CaMgOS (P6_3mc) by DFT (PBEsol) => formation energy -2.29 eV per atom